First-principles data

Compound  Symmetry  System  Method  Remark  Result
isolated neutral Fe–La diatomic system  -  lowest electronic state found, classical scattering by the repulsive part of the potential, by centre-of-mass energy  scalar-relativistic LDA  not checked against measurements  MTCS at 100 eV 3.88 Å²; MTCS at 300 eV 2.61 Å²; MTCS at 1000 eV 1.50 Å²; MTCS at 3000 eV 0.802 Å²
monoclinic (P21/c) HfO2 with Si on 6.25% of the cation sites  -  stress-free, one quasi-random Hf30Si2O64 cell  GGA-PBEsol  not checked against measurements  direction-averaged optical permittivity 4.86
additional copper atom in the amorphous HfSiO₄ matrix  -  charge +1, Fermi level at mid-gap, mean over cells' lowest sites  PBEsol on r2SCAN geometries  not checked against measurements; a learned potential made the glass  E_sol vs. bulk Cu 0.86 eV; E_sol (ref. free Cu atom) -3.21 eV
gaseous Cu(hfac)(vtms)  -  10 Pa in 100 Pa of N2, hfac: hexafluoroacetylacetonate, vtms: vinyltrimethylsilane, SiC5H12  unimolecular rate theory on r2SCAN-D4//PBE0-D3(BJ)  the same calculation in ωB97M-V missed its lab check on main-group rates  log₁₀ k_uni,tot (s⁻¹), upper bound for one-step decomposition at T = 100 °C -10.6; log₁₀ k_uni,tot (s⁻¹), upper bound for one-step decomposition at T = 200 °C -4.1; log₁₀ k_uni,tot (s⁻¹), upper bound for one-step decomposition at T = 300 °C 0.1; log₁₀ k_uni,tot (s⁻¹), upper bound for one-step decomposition at T = 400 °C 3.0; lower-limit temperature for total one-step unimolecular decomposition at 0.01 s⁻¹ 245 °C
reaction IrO(cod)* → IrO* + cod* on Ir(211)  -  cod: 1,5-cyclooctadiene  RPBE//rev-vdW-DF2  -  E_TS − E_IS, with the adsorbed reactant as initial state 0.87 eV
decomposition of chemisorbed or physisorbed SiF₂I₂ to surface-bound SiF₂I and I on Ni/Si-terminated NiSi(111)  -  -  RPBE//rev-vdW-DF2  not checked against measurements  reaction energy for separately adsorbed reactants and products -1.46 eV
gas-phase dissociation MoO(NMe2)2 → Mo(NMe2)2 + O  -  -  ωB97M-V//ωB97X-D3(BJ)  not checked against measurements  bond dissociation energy at 0 K 6.72 eV
a-InGaZnO₄ (cooling rate 270 K/ps)  -  O atom (neighbours Zn at 2.00 Å (which has 4 O), In at 2.10 Å (6 O), In at 2.22 Å (6 O), In at 2.22 Å (6 O)), defect-free, quenched sample 6  r2SCAN ΔSCF  not checked against measurements; a learned potential made the glass  core-electron binding energy shift ΔCEBE of O 1s from the O mean in the defect-free film -0.36 eV
2H-WSe2  P63/mmc  Ba on W's site  G₀W₀@r2SCAN + r2SCAN+rVV10 relaxation energies  not converged with the cell's size; a charge may not be stable; a doubtful quasiparticle; not checked against measurements  (+1/0) defect level above the top of the valence band 0.06 eV
wurtzite zinc(II) oxide  No. 186  Hᵢ–Cu_Zn pair, charge 0, atom: O with 1 H at 0.99 Å and 3 Zn at 2.03 to 2.04 Å, 1.0 Å from the defect  r2SCAN ΔSCF  such values missed their lab check  binding-energy shift of the O 1s photoemission peak from its position in the defect-free material 1.63 eV; initial-state term of ΔE_B(O 1s) (defective minus perfect crystal) 1.17 eV; ΔE_B(O 1s) due to final-state effects (vs. the pristine host) 0.46 eV
Si₂N₂O (disilicon dinitride oxide)  No. 36  Naᵢ migration, path: the lowest for long-range travel along one line, charge +1  r²SCAN  not checked against measurements  activation energy for migration under hydrostatic strain, volume change -1.5% 0.573 eV; activation energy for migration under hydrostatic strain, volume change +1.5% 0.471 eV; E_m at -2% biaxial (001) in-plane strain 0.630 eV; E_m at +2% biaxial (001) in-plane strain 0.432 eV; migration energy at -1% strain under uniaxial stress along [100] 0.506 eV; migration energy at +1% strain under uniaxial stress along [100] 0.539 eV
an O vacancy with 2 N in place of 2 O beside it near the interface of amorphous HfO2 on amorphous In3GaZn2O8  -  0.5 Å into the amorphous In3GaZn2O8 from interface 1  HSE  one site in one model; one charge is only metastable; the glass itself may hold the carrier; the defect moves or rebonds away from this site; a nearby site is lower; a lower state of another sort isn't counted; includes a wider rearrangement of the stack; this method missed its lab check  thermodynamic charge-state transition energy (+4/+3) measured from the valence band top of amorphous In₃GaZn₂O₈ 2.46 eV
amorphous Ga₂O₃  -  O atom (neighbours Ga at 1.84 Å (which has 5 O), Ga at 1.85 Å (3 O), Ga at 1.90 Å (5 O); 2.99 Å from the defect) at interstitial H (charge -1; as H on metal; nearest metals Ga at 1.5 Å, Ga at 2.7 Å, Ga at 2.9 Å, Ga at 3.1 Å and Ga at 3.4 Å)  HSE06 on r2SCAN geometries  such values missed their lab check; a learned potential made the glass; usually not the lowest form at this charge  ¹⁷O quadrupolar coupling constant C_Q 4.71 MHz; asymmetry parameter η of the electric field gradient tensor 0.44
aqueous-phase reaction between Cl₂ and SiH₂(SiH₃)₂ forming SiH₃Cl and SiH₂Cl(SiH₃)  -  undissociated molecules at 1 mol/L in pure water, no explicit solvent  DLPNO-CCSD(T)/CBS//B3LYP-D4 plus ωB97M-V/SMD solvation  checked against only a few measurements  ΔG of reaction (25 °C) -352.6 kJ mol⁻¹
one Mo atom on free-standing graphene with a divacancy whose 4 rim atoms are replaced by N and O in turn  -  where it lands  r2SCAN+rVV10  the spin state depends on the k-mesh  Hirshfeld-partitioned spin magnetization on Mo 3.23 Bohr magnetons; total magnetisation 3.99 Bohr magnetons
gas-phase ion-pair formation e⁻ + HNEtMe → NEtMe⁺ (rearranged) + H⁻ + e⁻  -  parent molecule: ethylmethylamine  ωB97M-V//ωB97X-D3(BJ)  not checked against measurements  thermochemical onset at 0 K 8.34 eV
O-deficient, Ca-doped monoclinic Hf₀.₅Zr₀.₅O₂ (P21/c), 3.12% of cation sites holding Ca and 1.56% of O sites empty for charge neutrality  -  stress-free, one quasi-random Zr16Hf15CaO63 cell  HSE06 on r2SCAN+rVV10 geometries  not checked against measurements  calculated bandgap energy (counting any defect levels) 5.32 eV
a free-standing (-101) film of 8 cation layers cut from monoclinic (P21/c) ZrO2  -  with 1 H2O taken up on each face per 35 Å² cell  one-shot HSE06 on r2SCAN+rVV10 orbitals and geometries  not checked against measurements; sensitive to the arrangement of H  change in ionization potential relative to the bare film (from the bulk VBM, averaged over both surfaces) 0.31 eV
B3-type AlN with Y at 41.7% cation-site occupancy  -  stress-free, one quasi-random Al28Y20N48 cell  r2SCAN+rVV10  not checked against measurements  ΔE vs. wurtzite (B4) 100.5 meV per formula unit
an isolated pair of neutral F and Ca atoms  -  lowest electronic state found  scalar-relativistic r2SCAN  -  energy of the second-lowest electron configuration found relative to the lowest at r = 0.125 Å 0.53 eV; energy of the second-lowest electron configuration found relative to the lowest at r = 0.15 Å 0.90 eV; energy of the second-lowest electron configuration found relative to the lowest at r = 0.2 Å 0.88 eV; energy of the second-lowest electron configuration found relative to the lowest at r = 0.25 Å 0.90 eV; energy of the second-lowest electron configuration found relative to the lowest at r = 0.4 Å 0.45 eV; energy of the second-lowest electron configuration found relative to the lowest at r = 0.6 Å 0.28 eV
MoI₂ on the Si-terminated (110) surface of Mo₅Si₃  -  -  RPBE//rev-vdW-DF2  the same calculation in rev-vdW-DF2 missed its lab check  E_f [reference phases: Mo(s), HI(g), H₂(g)] -2.49 eV
the reaction cyclo[CCCH2CH2CCCHCH]* → CCH2CH2CCCHCHC* on Ru(0001)  -  -  RPBE//rev-vdW-DF2  not checked against measurements  reaction energy for separately adsorbed reactants and products -0.87 eV
W(110) (clean surface)  -  inhibitor layer of butanoic acid (bound by nPrCOOH → C4H7O* + O* + ½ H2), 1.48 nm² cell, 0.7 molecules per nm²  r2SCAN+rVV10  the first product reacted further  average C-W bond length to the surface 2.36 Å; average O-W bond length to the surface 2.13 Å; mean Bader charge of the largest adsorbed fragment of a molecule -1.24 e; change in the cell's dipole moment from the uninhibited surface (positive if its positive end points outward) 0.32 e Å
polar orthorhombic (Pca21) HfO₂ with Ca on 3.12% of the cation sites and compensating vacancies on 1.56% of the O sites  -  (111) film at +2% biaxial strain, one quasi-random Hf31CaO63 cell, uniform polarization reversal through the tetragonal structure  r²SCAN  the same calculation in r2SCAN+rVV10 missed its lab check; the tetragonal structure is no minimum here, so the path may pass by others; real films switch at far lower fields  homogeneous-switching coercive field from the path's steepest slope, forward 12.1 MV/cm; theoretical intrinsic coercivity from the steepest slope of the polarization-reversal path, backward 7.8 MV/cm
B19 MoRh  -  (011) top surface, current along [100], single crystal with fully diffuse surfaces  PBEsol + a Boltzmann size-effect model  not checked against measurements; its bulk resistivity comes from a calculation that missed its lab check; the lattice has imaginary phonons at 295 K in one or more functionals  electrical resistivity as a 5 nm thin film at 295 K 16.7 micro-ohm cm; electrical resistivity as a 10 nm thin film at 295 K 14.1 micro-ohm cm; electrical resistivity as a 20 nm thin film at 295 K 12.7 micro-ohm cm
sapphire (aluminum oxide)  -  Oᵢ–C_Al pair, charge 0, spin 1/2, about C1 symmetry, nucleus: O with 1 C at 1.32 Å and 2 Al at 1.93 to 1.98 Å, 3.45 Å from the atom with the most spin  r2SCAN on HSE06 geometries  this charge is never the stable one; in a test radical the isotropic part was over 25% off the all-electron value  isotropic ¹⁷O hyperfine constant A_iso -9.31 MHz; ¹⁷O anisotropic HFCC A_aniso (A∥ = A_iso + 2A_aniso) -7.07 MHz
fcc Al with a Σ19 (116)[11̄0] symmetric tilt grain boundary  -  -  RPBE  the same calculation in r2SCAN missed its lab check; a lower structure may exist  γ_GB 0.454 J/m2
AlAs (aluminum arsenide)  No. 216  shifted antiphase boundary (APB) on the (110) plane, after sliding sideways from the ideal structure, repeated every 30 Å  r²SCAN  not checked against measurements; a shift away from the gap comes only from the repetition  calculated band-gap shrinkage 0.183 eV; valence band maximum relative to that of the perfect crystal 0.209 eV; conduction band offset relative to the perfect crystal (positive upward) 0.026 eV
tetragonal PTO  No. 99  Sb_Pb center  DD-RSH-CAM  this charge state isn't settled  d_min(Sb–O), q = +3 2.01 Å; displacement of Sb from the lattice site in charge state +3 0.38 Å; d_min(Sb–O), q = +1 2.09 Å; displacement of Sb from the lattice site in charge state +1 0.40 Å; d_min(Sb–O), q = 0 2.08 Å; displacement of Sb from the lattice site in charge state 0 0.39 Å
β-silicon nitride  -  As_N center, charge -1, spin 1/2, on the N site with 3 Si at a mean 1.74 Å, about C1 symmetry, nucleus: N with 3 Si at 1.70 to 1.77 Å, 1.77 Å from the atom with the most spin  PBEsol on HSE06 geometries  this charge is never the stable one  ¹⁴N Fermi contact hyperfine constant 49.6 MHz; ¹⁴N anisotropic hyperfine constant b (A∥ = a + 2b) 1.60 MHz; C_Q(¹⁴N) -2.22 MHz; Voronoi spin population of the atom 0.055 electrons
Pd(110) substrate with a pseudomorphic Zn coating  -  -  r2SCAN+rVV10  -  ε_∥ relative to fcc (110) at the same atomic volume (+ tensile, − compressive) 1.2 %
ethylenediamine-promoted hydrolytic cleavage of the Si–N bond of Si(NH₂)₃-NH₂ (a cluster representing silicon nitride) in water  -  3 further explicit waters, etchant at 1 mol/L, associative path  PBE0-D3(BJ)/SMD//B3LYP-D4  this method missed its lab check  relative Gibbs energy of the pre-reactive complex (25 °C, separated reactants as zero) 5.1 kJ mol⁻¹; first transition-state free energy with respect to infinitely separated reactants (silicon–oxygen bond formation and hydrogen transfer, 25 °C) 51.0 kJ mol⁻¹; ΔG for forming the first intermediate, an adduct, from the separate reactants at 25 °C 50.7 kJ mol⁻¹; Gibbs free energy of the second transition state (H transfer) relative to the separated reactants at 25 °C 47.3 kJ mol⁻¹; relative free energy at 25 °C of the adduct formed as the second intermediate, with the sum of the isolated reactants set to zero 7.0 kJ mol⁻¹; ΔG(separated reactants → Si-N cleavage TS3) at 25 °C 13.0 kJ mol⁻¹